orthorhombic TaAl in Cmmm, no. 65, (010) face, 14.8 Å thick film / PBE / specific surface energy: 2.00 J m-2
monoclinic MgV₂O₆ in C2/m, no. 12, (010) face, 3.5 Å thick film / PBE+U (remark: doubtful: it includes the strain energy of another functional's geometry) / specific surface energy: 0.41 J m-2
rock salt ZrN, (110) face, 4.8 Å thick film / PBEsol / specific surface energy: 2.98 J m-2
trigonal Cd₂AsCl in P3m1, no. 156, (112̄0) face, 4.4 Å thick film / PET-MAD-S 1.6 (machine-learned potential) / specific surface energy: 0.18 J m-2
trigonal Rh₃Si₂ in P3̄m1, no. 164, (0001) face, 15.1 Å thick film / PBE (remark: doubtful: it includes the strain energy of another functional's geometry) / specific surface energy: 1.68 J m-2
wurtzite CuH, (101̄0) face, 9.8 Å thick film / PBE+D3 (remark: doubtful: it includes the strain energy of another functional's geometry) / specific surface energy: 1.06 J m-2
hexagonal ordered Na₀.₇₅Li₀.₂₅S in P6̄m2, no. 187, (112̄0) face, 10.8 Å thick film / PBE (remark: doubtful: it includes the strain energy of another functional's geometry) / specific surface energy: 0.33 J m-2
tetragonal YSc₂InN₄ in I4̄m2, no. 119, (100) face, 4.7 Å thick film / PET-OMAD-S (machine-learned potential) / specific surface energy: 0.98 J m-2
monoclinic InGa₅As₆ in Cm, no. 8, (010) face, 6.2 Å thick film / LDA (remark: doubtful: it includes the strain energy of another functional's geometry) / specific surface energy: 0.79 J m-2
rhombohedral InAlO₃ in R3m, no. 160, (112̄0) face, 11.4 Å thick film / PBEsol / specific surface energy: 1.40 J m-2
trigonal ordered Hg₀.₂₅Cd₀.₅Zn₀.₂₅O in P3m1, no. 156, (112̄0) face, 8.7 Å thick film / PBEsol / specific surface energy: 0.54 J m-2
baddeleyite-type NbNO in P21/c, (010) surface, 10.0 Å film / vdW-DF-cx (remark: doubtful: it includes the strain energy of another functional's geometry) / specific surface energy: 3.17 J m-2
orthorhombic ZrSe₂ in Pca2₁, no. 29, (100) face, 6.7 Å thick film / SevenNet-l3i5 (machine-learned potential) / specific surface energy: 0.66 J m-2
orthorhombic Co₂PdNi in Pmmm, no. 47, (110) face, 6.2 Å thick film / PBEsol / specific surface energy: 2.05 J m-2
beta-Si₃N₄ in P6₃/m, no. 176, (0001) face, 4.4 Å thick film / PET-MAD-S 1.6+D3(BJ) (machine-learned potential) / specific surface energy: 3.34 J m-2 [expt.: Si3N4 (phase not stated): mean surface energy = 1.8 J/m² (powder, clean, not oxidised)]
CoNiAl2 in Pmma, (100) surface, 4.0 Å film / PBE (remark: doubtful: it includes the strain energy of another functional's geometry) / specific surface energy: 1.86 J m-2